Simulation summary

1. WMo (space group #166): LAK electronic DOS in a window of about ±0.2 eV centered on the Fermi energy 0.646 states/eV per atom, average Fermi velocity 7.285 10⁵ m/s